{"compound": "methyl-terminated OSG (SiCOH) with Me/Si ≈ 0.33 (Si30C10O55H30 cell)", "system": "reaction Si-O + NH3 → Si-NH2 + H-O of one molecule with one Si-O bond, for one representative 1.61 Å Si–O bond, attacked Si coordinated by 4 O, leaving O by 2 Si, Si–O–Si angle 132°", "method": "r2SCAN on r2SCAN+rVV10 geometries", "remark": "not checked against measurements; the glass is a bond-switching model", "energy of the pre-reaction complex relative to the gas-phase molecule and the bare glass [eV]": -0.17}
{"compound": "clean TaC(100) surface with an adsorbed Co_6 cluster", "system": "lowest-energy structure found, unreacted with the surface", "method": "RPBE", "remark": "the same calculation in r2SCAN+rVV10 missed its lab check; a larger cell may hold a lower, longer shape; the program warned about an electronic state", "binding energy per atom relative to isolated adatoms (positive = bound) [eV]": 0.89, "single-atom removal energy, referenced to an isolated adatom on the surface [eV]": 0.83, "formation energy per atom relative to the bulk metal [eV]": 0.80, "average binding energy per atom of the supported cluster, free-atom reference (positive = bound) [eV]": 3.55, "energy required to break up into separate 4- and 2-atom clusters on the surface [eV]": 0.87, "energy required to break up into separate 3- and 3-atom clusters on the surface [eV]": 1.22}
{"compound": "Ru interstitial in a-In2O3", "system": "charge state q = +4, electron chemical potential at midgap, average over the cells' most stable sites", "method": "r2SCAN meta-GGA", "remark": "not checked against measurements; a learned potential made the glass; charge or spin leaves the guest in some cells; an electronic state is unsure", "heat of solution relative to bulk Ru [eV]": -2.02, "solution energy referenced to the isolated Ru atom [eV]": -8.30}
{"compound": "α-cristobalite SiO2(101) slab terminated by 4.9 single Si–OH groups per nm² of surface", "system": "etch step (*O)3GeF + HCl(g) → (*O)2GeClF + *OH (HCl breaking the Ge-O back bond; Ge in place of the reacting Si atom), 1.63 nm² supercell", "method": "HSE06-D3(BJ)//r2SCAN+rVV10 with a ωB97M-V cluster correction", "remark": "r2SCAN+rVV10 missed its lab check on barriers", "ΔE‡ relative to the adsorbed reactants [eV]": 1.00, "energy of the transition state with respect to the infinitely separated reactants [eV]": 0.71, "activation energy of the reverse reaction [eV]": 0.66, "overall forward barrier (maximum energy rise between any two states in reaction order) [eV]": 1.00}
{"compound": "As DB (AsGaIn back-bonded) near Al2O3/In0.5Ga0.5As(001) with As termination", "system": "1.3 Å into the In0.5Ga0.5As from interface 1, the upper As-terminated (001) face of In0.5Ga0.5As against Al2O3, total charge 0, reaction: As• + H2 → As-H + H", "method": "LC-ωPBE + transition-state theory with a kT/h prefactor", "remark": "one path at one site in one model; the dangling bond's spin starts on another atom; the released atom ends up bonded, not free; the reactants have a lower arrangement; not checked against measurements", "log10 of the forward rate constant (s⁻¹) from the ZPE-corrected barrier at 125 °C": -1.7, "log10 of the forward rate constant (s⁻¹) from the ZPE-corrected barrier at 400 °C": 4.5}
{"compound": "electron-impact ion-pair formation from gas-phase GeBr3I giving GeBr3⁺ and I⁻", "method": "CCSD(T)//ωB97X-D3(BJ)", "remark": "not checked against measurements", "thermochemical threshold at 0 K [eV]": 7.53}
{"compound": "initially bare bixbyite Y2O3(111), after replacing 0.5 O per nm² by 2 Cl each", "system": "reaction O(surface) + 2 HCl(g) → 2 Cl(surface) + H2O(g), 1.94 nm² cell", "method": "RPBE//r2SCAN+rVV10", "remark": "not checked against measurements", "avg. reaction energy, zero to current coverage [eV]": -3.00}
{"compound": "nitrided SiO2 on Si0.75Ge0.25(110) strained to Si", "system": "Si atom (bonded to 1 O at 1.64 Å and 3 Si at 2.33 to 2.36 Å; 1.0 Å into the Si0.75Ge0.25 from the interface) in a stack", "method": "HSE06 ΔSCF", "remark": "atoms' shifts narrowly missed their lab check; one small model of the interface; the frozen core made Si's shifts 12% too large in test molecules", "Si 2p binding energy shift relative to the average inside the Si0.75Ge0.25 layer [eV]": 0.82}
{"compound": "Cu", "space_group": "Fm-3m", "system": "Mg-F pair (Mg on Cu's site and F on Cu's site), cell with 108 lattice sites, actual separation 4.25 Å, nominal site separation 4.37 Å, 2 mutual host neighbours", "method": "r2SCAN meta-GGA", "closest F-Cu contact [angstrom]": 2.25, "off-centre shift of fluorine relative to its lattice site [angstrom]": 0.44}
{"compound": "SiCl3N(CH3)2/NiSi(111) with mixed Ni/Si termination", "method": "rev-vdW-DF2", "shortest N–Si bond length between adsorbate and surface [angstrom]": 2.27, "C-N bond length of the adsorbed species [angstrom]": 1.50, "N-Si bond length of the adsorbed species [angstrom]": 1.80, "longest Si–Cl bond in the adsorbed species [angstrom]": 2.05}
{"compound": "gas-phase dissociative ionization e⁻ + AlMe(OSiH3) → AlMe + SiH3O⁺ (rearranged) + 2 e⁻", "method": "B2GP-PLYP-D3(BJ)//ωB97X-D3(BJ)", "remark": "not checked against measurements", "thermochemical threshold at 0 K [eV]": 10.48}
{"compound": "clean (110) face of GaP", "system": "reaction Si (adatom) + Ga (top layer) → Si (top layer) + Ga (adatom) (an adatom's exchange into the top layer), surface cell area 1.25 nm²", "method": "transition-state theory on RPBE//r2SCAN+rVV10", "remark": "not checked against measurements", "log10 of the rate constant in s⁻¹ at 400 °C": 9.5, "log10 of the rate constant in s⁻¹ at 550 °C": 10.1, "log10 of the rate constant in s⁻¹ at 700 °C": 10.6}
{"compound": "antipolar orthorhombic (Pbca) HfO2 with Al on 12.5% of the cation sites and compensating vacancies on 3.12% of the O sites, with the dopants filling adjacent cation planes in turn, normal to the polar phase's a axis", "system": "no external stress, supercell composition Hf28Al4O62", "method": "DFT (PBEsol)", "remark": "not checked against measurements", "computed band gap (counting any defect levels) [eV]": 3.88}
{"compound": "Cd-substituted m-phase HfO2 (P21/c) with a Cd cation fraction of 3.12% and a compensating O-vacancy fraction of 1.56%", "system": "zero pressure, one Hf31CdO63 SQS", "method": "DFT (PBEsol)", "remark": "not checked against measurements", "energy relative to the polar orthorhombic Pca2_1 phase [meV per formula unit]": -58.4}
{"compound": "gas-phase dissociative electron attachment e⁻ + SbH2Et → SbH2 + C2H5⁻", "method": "r2SCAN-D4//ωB97X-D3(BJ)", "remark": "not checked against measurements", "thermochemical threshold at 0 K [eV]": 2.46}
{"compound": "W65O35 in amorphous form", "system": "prepared by the melt-quenching technique", "method": "r2SCAN on PBEsol geometries", "remark": "its elements have begun to separate, so it may depend on the cell's size; not fully relaxed; a learned potential made the glass", "rough relative contribution of tungsten to the PDOS at the Fermi level [%]": 93, "rough relative contribution of oxygen to the PDOS at the Fermi level [%]": 7}
{"compound": "alpha-GaN", "system": "interstitial silver, most stable geometry for each charge state", "method": "r2SCAN meta-GGA", "remark": "one charge would lose its carrier to a band; not checked against measurements", "E(2+/+) - E_VBM [eV]": -0.14, "pressure coefficient of the (+2/+1) transition level relative to the valence band maximum [meV/GPa]": -6, "d[EC − ε(+2/+1)]/dP [meV/GPa]": 42}
{"compound": "loss of one H atom from adsorbed N(CH3)3 to the surface, forming CH3N(CH2)CH3* and H*, on Al-terminated CuAl2(001) (θ phase)", "method": "r2SCAN+rVV10//rev-vdW-DF2", "remark": "not checked against measurements", "reaction energy at infinite separation of the adsorbed species [eV]": 0.30}
{"compound": "unsupported 8-cation-layer (001) slab cleaved from ferroelectric o-Hf0.5Zr0.5O2 (Pca21)", "system": "[001] polar axis, layer-by-layer Hf/Zr ordering, H2O adsorption on both faces (2 per face per 26 Å²), faces assigned by as-cut polarity", "method": "r2SCAN+rVV10", "remark": "not checked against measurements; the film left that phase as it relaxed, and what it became depends on the search", "mean metal–ligand bond distance ⟨d⟩ in metal layer 7 numbered from the positive polar face [angstrom]": 2.121, "mean metal–ligand bond distance ⟨d⟩ in metal layer 8 numbered from the positive polar face [angstrom]": 2.127}
{"compound": "cubic diamond (C)", "system": "interstitial hydrogen, most stable geometry for each charge state", "method": "HSEsol", "charge-state +1 relaxation volume, Fermi level pinned to the valence band edge [Å³]": 3.2, "V_rel (q = +1, EF = CBM) [Å³]": 4.0, "lower bound over defect orientations of the formation energy change per unit tensile biaxial strain in the (001) plane, charge +1, Fermi level at VBM [meV/%]": -166, "biaxial strain coefficient of the defect formation energy ((001) plane, tensile positive), highest value over all orientations, charge state +1, Fermi energy at the valence-band edge [meV/%]": -165, "strain derivative of the defect formation energy for uniaxial stress along [110] (tensile strain positive), charge state +1, EF at the VBM, minimum over defect orientations [meV/%]": -120, "maximum strain derivative of the defect formation energy over orientations, uniaxial tension along [110], charge state +1, Fermi level at the VBM [meV/%]": -45}
{"compound": "amorphous InGaZnO_x (In/Ga/Zn molar ratio 4/1/1)", "system": "In atom (neighbours O at 2.03, 2.19, 2.24, 2.31 and 2.39 Å; nearest metal Ga at 3.26 Å; 1.79 Å from the defect) at an O vacancy holding one H (charge 0; as H on metal; the missing O was bonded to 3 In and 1 Ga; nearest metals In at 1.8 Å, In at 1.9 Å, In at 2.5 Å, In at 3.3 Å and In at 3.4 Å)", "method": "HSE06 on r2SCAN geometries", "remark": "not checked against measurements; a learned potential made the glass; it may ionize in a larger cell; this method's Ga and In couplings were 30 to 70% too small in two measured radicals; the isotropic part lacks core polarization; this form is never the stable one in HSE06", "isotropic hyperfine interaction with the indium-115 nucleus [MHz]": 1711, "A_min(¹¹⁵In) (hyperfine principal value of smallest magnitude) [MHz]": 1660, "¹¹⁵In hyperfine interaction along the principal axis of second-strongest coupling [MHz]": 1665, "principal value of A(¹¹⁵In) with the largest magnitude [MHz]": 1809}
{"compound": "In+Nb co-substituted HfO2 with the tetragonal P42/nmc structure (cation-site fractions: 3.12% In, 3.12% Nb)", "system": "zero pressure, one Hf30InNbO64 SQS", "method": "r2SCAN+rVV10", "theoretical density [g/cm^3]": 10.338, "effective phonon frequency of the polar modes [cm⁻¹]": 140}
{"compound": "N on O's site in amorphous In-Ga-Zn oxide (In:Ga:Zn = 5:1:6)", "system": "at an O site originally bonded to Zn at 1.94 Å, Zn at 1.97 Å, Zn at 2.03 Å, In at 2.10 Å, Fermi level at the conduction band minimum, against ½N2 and ½O2", "method": "HSE06 (relaxed in HSE06)", "remark": "a learned potential made the glass; not checked against measurements, and a related check on crystals missed; one site in one model", "ΔEf (charge +1) [eV]": 5.39, "ΔEf (charge 0) [eV]": 4.95, "ΔEf (charge -1) [eV]": 4.51}
{"compound": "I loss from adsorbed cyclo[CH(SiI)CHCHCHCH] to give adsorbed cyclo[CH(Si)CHCHCHCH] and adsorbed I on Sc/Si-terminated ScSi(010) (axes ordered c < a < b)", "method": "harmonic transition-state theory on optB88-vdW//rev-vdW-DF2", "remark": "the same calculation in rev-vdW-DF2 missed its lab check on barriers; the program warned about an electronic state; the path may rise further; a lower path, on which other bonds change too, may exist; the barrier may be far too high, as the path may not begin at the reactant's lowest pose; only an estimate, as no saddle converged", "log10 of the reverse rate constant in s⁻¹ at 300 °C, per site at unit coverages": -9.2}
{"compound": "Ga2O3", "space_group": "C2/m", "system": "β-Ga2O3 structure type with b < c < a and β = 104°, under (001) biaxial tension, equal in-plane strains, zero out-of-plane normal stress", "method": "r2SCAN meta-GGA", "length of the most stretched Ga–O bond at 0% biaxial strain [angstrom]": 2.016, "length of the most stretched Ga–O bond at 0.8% biaxial strain [angstrom]": 2.022, "length of the most stretched Ga–O bond at 2% biaxial strain [angstrom]": 2.035, "length of the most stretched Ga–O bond at 4% biaxial strain [angstrom]": 2.062}
{"compound": "bare W(110) versus amorphous SiO2 with 4.1 OH per nm²", "system": "initial uptake of bis(acetylacetonato)dicarbonylruthenium with no inhibitor, precursor at 10 Pa", "method": "transition-state theory on optB88-vdW//r2SCAN+rVV10 (no better than guessing on published processes)", "remark": "r2SCAN+rVV10 missed its lab check on sticking probabilities; first steps on ideal surfaces, not a film's selectivity; one patch of a glass that a learned potential made; the limits are for a further step that takes 1 s or no time; the slab has a lower form; this approach missed its lab check on selectivity; uptake on SiO2 is rough; uptake on W(110) may be too high", "lower bound on log10 of the ratio of uptake rates, W(110) to SiO2, at 150 °C": 0.0, "upper bound on log10 of the uptake-rate ratio, W(110) to SiO2, at 150 °C": 7.6}
{"compound": "F on O's site in amorphous Ga-Zn oxide (Ga:Zn = 1:1)", "system": "at an O site originally bonded to Ga at 1.89 Å, Zn at 1.94 Å, Zn at 1.97 Å, Zn at 2.05 Å", "method": "HSE06 (relaxed in HSE06)", "remark": "a learned potential made the glass; not checked against measurements; one site in one model; includes a lasting rearrangement of the glass", "E_CBM - E(+/-) [eV]": 0.13}
{"compound": "reactant complex (RC) for the insertion reaction MoCl4 + SiH2 → Mo(SiH2Cl)Cl3 in the gas phase", "system": "triplet state", "method": "r2SCAN-D4//ωB97X-D3(BJ)", "remark": "not checked against measurements", "relative enthalpy at 298 K (vs. separated reactants) [kJ/mol]": -111.0}
{"compound": "aqueous conversion of [ZrF3(H2O)5]⁺ (distorted square antiprismatic, singlet) to [ZrF3(H2O)4]⁺ (capped trigonal prismatic, singlet)", "system": "any H2O consumed or released counted as liquid water", "method": "LC-ωPBE-D3(BJ)/SMD//B3LYP-D4 with no outer waters", "remark": "not checked against measurements", "standard free energy change ΔG° at 25 °C [kJ/mol]": -14.9}
{"compound": "Pca2₁ HfO2 with 6.25% Ti on the cation sites", "system": "(111) thin film, 0% epitaxial strain, one Hf30Ti2O64 SQS supercell, lowest unconstrained path found for ferroelectric switching of 32 f.u.", "method": "HSE06 on r2SCAN+rVV10 geometries", "remark": "not checked against measurements", "transition-state energy for polarization switching, relative to the initial polar state [meV per formula unit]": 50.1}
{"compound": "amorphous-phase InGaZnO4", "system": "Zn atom (neighbours O at 1.86, 1.90 and 2.05 Å; nearest metal In at 2.95 Å; 1.92 Å from the defect) at an O vacancy (charge +1; the missing O was bonded to 1 In and 3 Zn; nearest metals Zn at 1.9 Å, Zn at 2.1 Å, In at 2.1 Å, Zn at 2.5 Å and Ga at 3.3 Å)", "method": "HSE06 on r2SCAN geometries", "remark": "a learned potential made the glass; it may ionize in a larger cell; this form is never the stable one in HSE06", "s-projected atomic spin population (PAW sphere) [electrons]": 0.037, "np↑ − np↓ within the atomic PAW sphere [electrons]": 0.033, "l = 2 spin population in the atom's PAW augmentation sphere [electrons]": 0.006}
{"compound": "short-circuited SrVO3(001)/Hf0.5Zr0.5O2(001)/SrVO3(001) capacitor with a polar Pca2_1 film and SrO-terminated electrodes", "system": "8 cation planes thick, ordered alloy, cubic perovskite SrVO3 strained to fit the film, abrupt single-domain model, polarization counted from cubic fluorite, at the interface that the polarization points toward", "method": "r2SCAN+rVV10", "remark": "not checked against measurements; the electrode is strained by up to 6.8%", "interlayer spacing between the last cation layer of the film and the first electrode layer [angstrom]": 2.31, "rumpling of the electrode's first atomic plane [angstrom]": 0.59, "net Bader charge on the half of the electrode adjacent to the interface [e/nm²]": -1.42, "avg. Bader charge, outermost film O [e]": -1.34, "maximum vertical offset Δz of the film's O from its outermost cations (positive toward the electrode) [angstrom]": 0.25}